Relaxed structures from a DFT study of SiH3SiH2 adsorbed on Co/Si-terminated CoSi(100) precovered with 3.2 Me-amd per nm²

They can include metastable forms and reference structures, such as a clean host or a free molecule. Learned potentials proposed many of the starting structures, and made any amorphous part.

A slab (C20Co64H50N10Si66), relaxed in rev-vdW-DF2 with the first 64 atoms held:
210
Lattice="12.4992 0 0 0 12.4992 0 0 0 25" pbc="T T F"
Co 0 2.219 6
Co 6.25 2.219 6
Co 3.125 5.344 6
Co 9.374 5.344 6
Co 0 8.469 6
Co 6.25 8.469 6
Co 3.125 11.594 6
Co 9.374 11.594 6
Si 0.983 0 6.055
Si 7.232 0 6.055
Si 4.107 3.125 6.055
Si 10.357 3.125 6.055
Si 0.983 6.25 6.055
Si 7.232 6.25 6.055
Si 4.107 9.374 6.055
Si 10.357 9.374 6.055
Si 4.687 0.58 6.874
Si 10.937 0.58 6.874
Co 2.468 1.562 6.929
Co 8.718 1.562 6.929
Si 1.562 3.704 6.874
Si 7.812 3.704 6.874
Co 5.593 4.687 6.929
Co 11.842 4.687 6.929
Si 4.687 6.829 6.874
Si 10.937 6.829 6.874
Co 2.468 7.812 6.929
Co 8.718 7.812 6.929
Si 1.562 9.954 6.874
Si 7.812 9.954 6.874
Co 5.593 10.937 6.929
Co 11.842 10.937 6.929
Co 4.687 2.468 8.21
Co 10.937 2.468 8.21
Co 1.562 5.593 8.21
Co 7.812 5.593 8.21
Co 4.687 8.718 8.21
Co 10.937 8.718 8.21
Co 1.562 11.842 8.21
Co 7.812 11.842 8.21
Si 0.58 1.562 8.264
Si 6.829 1.562 8.264
Si 3.704 4.687 8.264
Si 9.954 4.687 8.264
Si 0.58 7.812 8.264
Si 6.829 7.812 8.264
Si 3.704 10.937 8.264
Si 9.954 10.937 8.264
Co 5.344 0 9.139
Co 11.594 0 9.139
Si 3.125 0.983 9.084
Si 9.374 0.983 9.084
Co 2.219 3.125 9.139
Co 8.469 3.125 9.139
Si 0 4.107 9.084
Si 6.25 4.107 9.084
Co 5.344 6.25 9.139
Co 11.594 6.25 9.139
Si 3.125 7.232 9.084
Si 9.374 7.232 9.084
Co 2.219 9.374 9.139
Co 8.469 9.374 9.139
Si 0 10.357 9.084
Si 6.25 10.357 9.084
Co 0.009 2.225 10.429
Co 6.266 2.21 10.428
Co 3.137 5.332 10.416
Co 9.394 5.346 10.412
Co 0.021 8.471 10.419
Co 6.252 8.473 10.404
Co 3.131 11.604 10.429
Co 9.376 11.61 10.447
Si 0.982 0.005 10.505
Si 7.243 0.013 10.536
Si 4.111 3.092 10.508
Si 10.354 3.109 10.511
Si 0.984 6.232 10.479
Si 7.234 6.227 10.459
Si 4.096 9.385 10.461
Si 10.376 9.39 10.479
Si 4.7 0.535 11.338
Si 10.92 0.569 11.338
Si 1.576 3.674 11.326
Si 7.819 3.658 11.325
Co 5.601 4.638 11.35
Co 11.858 4.664 11.342
Si 4.71 6.787 11.281
Si 10.974 6.824 11.288
Co 2.455 7.801 11.304
Co 8.712 7.809 11.275
Si 1.578 9.934 11.341
Si 7.828 9.981 11.253
Co 5.595 10.935 11.316
Co 11.889 10.914 11.317
Co 2.484 1.536 11.367
Co 8.725 1.541 11.402
Co 4.676 8.696 12.547
Co 4.738 2.37 12.613
Co 10.981 2.467 12.628
Co 1.577 5.582 12.589
Co 7.83 5.578 12.551
Co 10.992 8.755 12.591
Co 1.604 11.832 12.612
Si 6.806 7.713 12.718
Si 3.734 4.618 12.788
Si 9.982 4.655 12.754
Si 0.571 7.787 12.798
Si 10.064 10.893 12.814
Co 7.959 11.799 12.777
Si 6.888 1.511 12.921
Si 0.612 1.567 12.852
Si 3.665 10.882 12.862
Si 3.205 7.083 13.346
Si 9.456 7.157 13.333
Si 6.25 10.152 13.307
Co 8.418 9.217 13.402
Co 11.562 12.483 13.415
Co 2.275 3.049 13.485
Co 8.504 3.097 13.504
Co 5.348 6.148 13.478
Co 11.574 6.176 13.479
Si 0.06 4.044 13.623
Si 6.274 4.004 13.604
Co 2.231 9.151 13.575
Si 0.16 10.366 13.644
Co 5.412 12.279 13.586
Si 3.17 0.903 13.667
Si 9.515 1.085 13.952
H 8.445 8.911 14.905
Si 8.27 10.769 14.915
H 5.118 0.194 15.022
H 8.003 5.539 15.051
N 2.537 3.207 15.404
N 8.732 3.609 15.368
N 5.869 3.915 15.427
N 12.179 3.932 15.444
H 1.983 5.219 15.367
N 5.624 6.201 15.414
N 11.7 6.188 15.415
H 11.336 11.959 15.45
N 2.836 0.924 15.502
H 0.171 1.905 15.474
H 6.673 2.002 15.549
H 5.628 8.294 15.486
H 11.403 8.255 15.476
N 2.041 9.002 15.517
N 0.213 10.4 15.498
H 2.961 11.351 15.636
H 3.609 7.622 15.688
Si 6.204 11.536 15.694
C 8.626 5.004 15.776
H 9.614 5.479 15.758
H 9.45 10.675 15.829
N 9.242 1.407 15.892
C 2.495 4.518 16.04
C 2.747 2.125 16.129
H 5.003 2.104 16.092
C 5.963 2.633 16.098
C 5.713 5.069 16.104
C 11.895 5.075 16.107
C 5.995 7.444 16.076
H 7.096 7.54 16.127
C 12.287 2.671 16.161
H 3.504 4.917 16.199
C 11.343 7.394 16.15
C 1.117 9.67 16.184
C 11.944 11.406 16.2
C 9.026 2.701 16.27
C 2.889 8.132 16.33
C 2.933 12.22 16.306
H 5.377 10.496 16.413
H 11.307 2.329 16.508
H 10.298 7.348 16.526
H 9.511 11.989 16.686
H 0.084 12.144 16.716
H 6.458 0.034 16.808
H 8.182 5.143 16.768
H 2.298 7.353 16.85
H 11.243 10.967 16.926
H 3.839 12.192 16.937
C 9.459 0.515 17.028
H 0.469 2.734 17.021
H 1.962 4.516 17.005
H 12.001 7.569 17.015
H 2.062 12.119 16.971
H 6.328 2.716 17.13
H 5.6 7.544 17.101
H 3.459 8.704 17.085
H 10.399 0.735 17.57
C 2.886 2.135 17.634
C 5.626 5.062 17.615
C 11.826 5.104 17.614
H 8.627 0.564 17.748
C 9.096 3.031 17.749
C 1.08 9.642 17.694
H 3.809 1.62 17.942
H 9.113 4.105 17.934
H 2.911 3.149 18.043
H 5.174 4.132 17.978
H 10.903 5.596 17.954
H 0.167 5.694 18.017
H 5.009 5.897 17.968
H 2.051 1.593 18.107
H 11.869 4.107 18.059
H 6.615 5.16 18.093
H 1.092 8.607 18.063
H 0.193 10.136 18.099
H 1.973 10.132 18.115
H 9.985 2.601 18.225
H 8.225 2.606 18.274

A slab (C20Co64H50N10Si66), relaxed in rev-vdW-DF2 with the first 64 atoms held:
210
Lattice="12.4992 0 0 0 12.4992 0 0 0 25" pbc="T T F"
Co 0 2.219 6
Co 6.25 2.219 6
Co 3.125 5.344 6
Co 9.374 5.344 6
Co 0 8.469 6
Co 6.25 8.469 6
Co 3.125 11.594 6
Co 9.374 11.594 6
Si 0.983 0 6.055
Si 7.232 0 6.055
Si 4.107 3.125 6.055
Si 10.357 3.125 6.055
Si 0.983 6.25 6.055
Si 7.232 6.25 6.055
Si 4.107 9.374 6.055
Si 10.357 9.374 6.055
Si 4.687 0.58 6.874
Si 10.937 0.58 6.874
Co 2.468 1.562 6.929
Co 8.718 1.562 6.929
Si 1.562 3.704 6.874
Si 7.812 3.704 6.874
Co 5.593 4.687 6.929
Co 11.842 4.687 6.929
Si 4.687 6.829 6.874
Si 10.937 6.829 6.874
Co 2.468 7.812 6.929
Co 8.718 7.812 6.929
Si 1.562 9.954 6.874
Si 7.812 9.954 6.874
Co 5.593 10.937 6.929
Co 11.842 10.937 6.929
Co 4.687 2.468 8.21
Co 10.937 2.468 8.21
Co 1.562 5.593 8.21
Co 7.812 5.593 8.21
Co 4.687 8.718 8.21
Co 10.937 8.718 8.21
Co 1.562 11.842 8.21
Co 7.812 11.842 8.21
Si 0.58 1.562 8.264
Si 6.829 1.562 8.264
Si 3.704 4.687 8.264
Si 9.954 4.687 8.264
Si 0.58 7.812 8.264
Si 6.829 7.812 8.264
Si 3.704 10.937 8.264
Si 9.954 10.937 8.264
Co 5.344 0 9.139
Co 11.594 0 9.139
Si 3.125 0.983 9.084
Si 9.374 0.983 9.084
Co 2.219 3.125 9.139
Co 8.469 3.125 9.139
Si 0 4.107 9.084
Si 6.25 4.107 9.084
Co 5.344 6.25 9.139
Co 11.594 6.25 9.139
Si 3.125 7.232 9.084
Si 9.374 7.232 9.084
Co 2.219 9.374 9.139
Co 8.469 9.374 9.139
Si 0 10.357 9.084
Si 6.25 10.357 9.084
Co 0.015 2.222 10.431
Co 6.264 2.229 10.417
Co 3.133 5.338 10.428
Co 9.374 5.342 10.45
Co 0.023 8.461 10.421
Co 6.25 8.471 10.404
Co 3.131 11.581 10.415
Co 9.405 11.613 10.412
Si 7.237 0.015 10.455
Si 4.098 3.119 10.494
Si 10.368 3.136 10.49
Si 0.989 6.231 10.509
Si 7.228 6.217 10.521
Si 4.096 9.361 10.493
Si 10.376 9.38 10.47
Si 0.984 12.483 10.493
Si 4.684 0.539 11.312
Si 10.984 0.562 11.323
Co 2.473 1.491 11.328
Co 8.718 1.579 11.303
Si 1.566 3.68 11.303
Si 7.823 3.7 11.345
Si 4.688 6.794 11.317
Si 10.971 6.797 11.321
Co 2.496 7.743 11.346
Co 8.715 7.805 11.324
Si 1.576 9.92 11.299
Si 7.834 9.961 11.261
Co 5.592 10.935 11.31
Co 11.862 10.924 11.335
Co 5.616 4.645 11.361
Co 11.858 4.669 11.363
Co 7.856 11.846 12.541
Co 4.685 2.413 12.557
Co 10.97 2.465 12.605
Co 1.621 5.585 12.632
Co 4.712 8.718 12.594
Co 10.98 8.72 12.56
Co 1.596 11.831 12.607
Si 6.82 7.865 12.671
Si 6.816 1.511 12.756
Co 7.874 5.571 12.755
Si 0.582 7.765 12.811
Si 9.986 10.896 12.787
Si 0.577 1.51 12.856
Si 9.987 4.588 12.853
Si 3.739 4.709 12.866
Si 3.718 10.919 12.851
Co 2.258 3.032 13.333
Co 2.258 9.272 13.35
Si 9.432 0.904 13.358
Si 9.464 7.176 13.411
Si 6.328 10.29 13.403
Co 5.459 6.188 13.458
Co 8.497 9.317 13.461
Co 5.399 12.367 13.525
Si 3.219 0.85 13.625
Co 8.432 2.965 13.559
Si 6.238 3.894 13.589
Si 0.121 4.043 13.621
Co 11.552 6.144 13.552
Si 0.126 10.289 13.561
Co 11.515 12.368 13.577
Si 3.345 7.193 13.76
H 8.857 9.884 14.842
Si 7.204 6.367 14.889
H 5.483 6.277 15.029
H 1.441 5.811 15.146
H 3.919 3.749 15.267
H 1.085 0.148 15.445
N 5.413 0.155 15.439
N 5.972 3.463 15.377
N 12.485 10.071 15.375
N 3.138 0.534 15.452
H 7.465 0.531 15.453
H 1.234 2.332 15.465
N 8.235 3.084 15.481
N 12.445 3.941 15.466
N 11.488 6.032 15.502
Si 7.757 8.595 15.465
H 1.975 9.402 15.515
N 11.189 11.958 15.506
N 3.069 6.992 15.576
H 9.826 1.025 15.727
H 10.303 3.069 15.666
H 10.83 8.011 15.683
H 0.737 8.139 15.803
H 6.508 9.333 15.835
C 4.705 3.71 16.036
C 2.106 5.997 15.995
C 0.977 9.196 15.969
C 1.929 0.095 16.141
C 6.712 0.055 16.091
C 4.313 0.375 16.125
C 7.082 3.26 16.11
H 7.543 5.52 16.086
C 11.698 10.884 16.098
C 0.581 2.853 16.182
C 11.893 4.959 16.158
H 6.994 11.493 16.202
C 10.21 0.183 16.306
C 9.428 3.315 16.272
H 2.551 5.028 16.281
C 10.903 7.106 16.297
N 4.133 8.892 16.381
H 9.479 4.385 16.543
H 2.039 11.544 16.458
H 12.353 2.12 16.574
H 4.712 4.67 16.579
H 9.885 6.846 16.643
C 3.698 7.691 16.583
H 9.351 12.049 16.591
H 4.435 2.899 16.726
H 1.503 6.368 16.84
H 8.559 8.623 16.75
H 1.696 0.704 17.031
H 1.22 3.209 17.009
H 1.113 9.379 17.046
H 6.749 0.537 17.08
H 5.164 10.525 17.148
H 10.655 0.592 17.234
H 9.462 2.728 17.206
H 11.511 7.346 17.187
C 4.751 9.573 17.497
C 11.379 10.557 17.535
C 4.241 0.445 17.633
C 7.02 3.289 17.618
C 11.788 4.842 17.661
H 10.289 10.464 17.66
H 11.826 9.609 17.847
H 3.688 1.343 17.949
H 3.53 5.961 17.935
C 3.836 7.012 17.936
H 5.998 3.177 17.99
H 11.679 3.795 17.969
H 7.409 4.252 17.991
H 10.929 5.401 18.048
H 5.581 9.015 17.973
H 3.69 12.078 18.027
H 5.224 0.452 18.11
H 7.64 2.495 18.056
H 0.194 5.238 18.153
H 11.721 11.351 18.218
H 4.889 7.063 18.256
H 4.013 9.794 18.298
H 3.248 7.542 18.704

A slab (C20Co64H50N10Si66), relaxed in rev-vdW-DF2 with the first 64 atoms held:
210
Lattice="12.4992 0 0 0 12.4992 0 0 0 25" pbc="T T F"
Co 0 2.219 6
Co 6.25 2.219 6
Co 3.125 5.344 6
Co 9.374 5.344 6
Co 0 8.469 6
Co 6.25 8.469 6
Co 3.125 11.594 6
Co 9.374 11.594 6
Si 0.983 0 6.055
Si 7.232 0 6.055
Si 4.107 3.125 6.055
Si 10.357 3.125 6.055
Si 0.983 6.25 6.055
Si 7.232 6.25 6.055
Si 4.107 9.374 6.055
Si 10.357 9.374 6.055
Si 4.687 0.58 6.874
Si 10.937 0.58 6.874
Co 2.468 1.562 6.929
Co 8.718 1.562 6.929
Si 1.562 3.704 6.874
Si 7.812 3.704 6.874
Co 5.593 4.687 6.929
Co 11.842 4.687 6.929
Si 4.687 6.829 6.874
Si 10.937 6.829 6.874
Co 2.468 7.812 6.929
Co 8.718 7.812 6.929
Si 1.562 9.954 6.874
Si 7.812 9.954 6.874
Co 5.593 10.937 6.929
Co 11.842 10.937 6.929
Co 4.687 2.468 8.21
Co 10.937 2.468 8.21
Co 1.562 5.593 8.21
Co 7.812 5.593 8.21
Co 4.687 8.718 8.21
Co 10.937 8.718 8.21
Co 1.562 11.842 8.21
Co 7.812 11.842 8.21
Si 0.58 1.562 8.264
Si 6.829 1.562 8.264
Si 3.704 4.687 8.264
Si 9.954 4.687 8.264
Si 0.58 7.812 8.264
Si 6.829 7.812 8.264
Si 3.704 10.937 8.264
Si 9.954 10.937 8.264
Co 5.344 0 9.139
Co 11.594 0 9.139
Si 3.125 0.983 9.084
Si 9.374 0.983 9.084
Co 2.219 3.125 9.139
Co 8.469 3.125 9.139
Si 0 4.107 9.084
Si 6.25 4.107 9.084
Co 5.344 6.25 9.139
Co 11.594 6.25 9.139
Si 3.125 7.232 9.084
Si 9.374 7.232 9.084
Co 2.219 9.374 9.139
Co 8.469 9.374 9.139
Si 0 10.357 9.084
Si 6.25 10.357 9.084
Co 0.039 2.24 10.417
Co 6.262 2.233 10.418
Co 3.155 5.337 10.43
Co 9.377 5.364 10.431
Co 6.27 8.452 10.418
Co 12.496 8.465 10.422
Co 3.129 11.595 10.409
Co 9.386 11.595 10.419
Si 7.238 -0.001 10.475
Si 4.114 3.12 10.505
Si 10.367 3.145 10.457
Si 0.991 6.24 10.481
Si 7.23 6.242 10.532
Si 4.101 9.344 10.473
Si 10.353 9.369 10.508
Si 0.989 12.498 10.486
Si 4.693 0.547 11.3
Si 10.967 0.572 11.286
Co 8.73 1.569 11.309
Si 1.621 3.674 11.332
Si 7.829 3.709 11.326
Co 11.853 4.698 11.31
Si 4.734 6.753 11.34
Si 10.93 6.822 11.328
Co 2.479 7.751 11.338
Si 1.548 9.931 11.285
Si 7.828 9.935 11.302
Co 5.587 10.908 11.281
Co 11.848 10.926 11.339
Co 2.49 1.535 11.361
Co 5.604 4.649 11.397
Co 8.695 7.799 11.396
Co 11.012 2.506 12.534
Co 4.702 2.407 12.606
Co 1.63 5.582 12.588
Co 4.7 8.642 12.559
Co 10.918 8.694 12.62
Co 1.584 11.822 12.575
Co 7.912 11.862 12.609
Si 6.843 1.603 12.723
Co 7.826 5.565 12.67
Si 0.621 1.516 12.778
Si 9.968 4.695 12.794
Si 0.546 7.795 12.79
Si 3.701 10.91 12.79
Si 10.014 10.883 12.824
Si 3.723 4.587 12.887
Si 6.83 7.679 12.917
Co 2.178 9.31 13.338
Si 6.241 10.168 13.321
Si 9.501 0.938 13.392
Si 0.102 4.027 13.387
Co 5.45 12.358 13.443
Co 11.609 12.461 13.448
Co 8.576 3.034 13.481
Co 11.617 6.117 13.518
Si 3.245 7.125 13.509
Si 3.204 0.815 13.63
Co 2.208 2.97 13.6
Co 8.402 9.348 13.55
Si 0.047 10.33 13.632
Si 6.357 3.862 13.717
Co 5.351 6.008 13.676
Si 9.447 7.159 13.688
Si 7.239 12.293 14.794
H 8.994 9.267 14.978
H 5.483 12.442 14.991
H 2.598 9.428 15.06
H 11.506 2.153 15.297
N 3.103 7.369 15.312
N 11.814 0.108 15.368
N 2.777 0.543 15.43
H 4.39 2.602 15.366
N 6.371 3.071 15.443
N 8.637 3.291 15.417
H 1.116 5.788 15.425
N 11.608 6.231 15.425
H 3.554 11.117 15.402
H 10.579 4.048 15.52
H 11.828 8.334 15.477
N 12.19 10.35 15.467
N 2.272 2.791 15.575
N 5.071 6.236 15.633
N 9.434 6.929 15.551
H 1.246 8.296 15.599
H 7.652 0.889 15.731
C 2.307 8.514 15.679
Si 7.864 10.288 15.697
H 2.617 4.824 15.846
H 7.44 7.475 15.789
C 11.516 1.351 16.04
C 5.22 2.485 16.062
C 7.537 3.072 16.109
C 0.28 5.78 16.123
C 4.039 6.88 16.145
C 11.973 11.529 16.095
C 3.058 11.789 16.111
C 2.427 1.611 16.165
C 9.755 3.793 16.192
H 6.855 5.315 16.167
C 10.572 6.562 16.166
C 11.782 9.166 16.18
H 5.366 1.408 16.252
C 8.336 7.323 16.4
H 6.744 9.593 16.435
H 10.512 1.29 16.496
C 2.478 3.934 16.461
H 0.119 4.745 16.468
H 10.739 9.25 16.53
H 2.134 11.302 16.466
C 5.931 5.636 16.641
H 9.444 4.696 16.73
H 2.522 8.885 16.694
H 12.247 1.622 16.821
H 8.882 10.522 16.808
H 4.963 2.961 17.024
H 10.114 3.083 16.953
H 0.551 6.401 16.998
H 8.55 8.25 16.959
H 3.75 11.927 16.961
H 3.385 3.814 17.071
H 5.452 4.768 17.119
H 8.125 6.545 17.142
H 12.42 8.94 17.056
H 1.654 4.1 17.17
H 6.174 6.354 17.439
C 7.581 2.901 17.608
C 3.84 7.032 17.635
C 11.844 11.53 17.598
C 2.323 1.462 17.665
C 10.692 6.547 17.677
H 1.892 0.49 17.933
H 8.451 2.298 17.904
H 2.81 7.327 17.868
H 10.819 11.234 17.883
H 12.03 0.022 18.024
H 6.682 2.406 17.987
H 11.086 5.581 18.022
H 11.4 7.318 18.016
H 3.318 1.517 18.139
H 1.702 2.251 18.103
H 7.671 3.879 18.114
H 4.035 6.08 18.148
H 4.524 7.783 18.066
H 0.036 10.813 18.061
H 9.743 6.729 18.186
